Simulation summary

According to LAK ΔSCF on r2SCAN geometries, an O atom (neighbours Ga at 1.84 Å (which has 4 O), In at 2.10 Å (5 O), In at 2.13 Å (6 O)) in a-InGaZnO₄ (cooling rate 270 K/ps) (defect-free quenched configuration #8) (remark: not checked against measurements; a learned potential made the glass) has an O 1s XPS binding energy shift vs. the mean over O atoms in the defect-free film of 0.28 eV.